Computed values

| Compound | System | Theory | Remark | Hill bulk modulus [GPa] | Hill shear modulus [GPa] |
|---|---|---|---|---|---|
| tetragonal P42/nmc HfO2 with Sc substituting 6.25% of the cation sites and charge-compensating vacancies on 1.56% of the O sites | zero external stress, random alloy modelled by one Hf30Sc2O63 SQS | r2SCAN+rVV10 | not checked against measurements | 189 | 47 |